Computed values

MoHCp2Cl adsorbed on Mo(110); rev-vdW-DF2 (remark: an adsorbate's ring lies on the surface, and has nearly left its metal; some starts fell apart, so it may be short-lived); shortest bond from adsorbate Mo to surface Mo 2.46 Å; shortest bond from adsorbate C to surface Mo 2.17 Å; shortest bond from adsorbate Cl to surface Mo 2.54 Å; shortest bond from adsorbate H to surface Mo 1.88 Å; longest Mo-C bond length within the adsorbate 2.43 Å; longest C-C bond length within the adsorbate 1.52 Å